First-principles data

Compound; Space group; System; Method; Result
Mg3ZnPb2S4Se2; P1; on the lattice of Mg3ZnCd2S4Se2; r2SCAN-L; hole mass (harmonic mean over directions) 1.004 m_e
NbW3Se7Te; P3m1; -; r2SCAN+D3(BJ); volume 21 Å³/atom
Zn3Al4Ga; R-3m; +1.2% shear strain between [1-100] and [11-20]; PBEsol+D3(BJ); density of states within about 0.2 eV of the Fermi level 0.341 states/eV per atom
CsCaSbCl6; P312; -; MACE-MPA-0 (machine-learned potential); volume 39 Å³/atom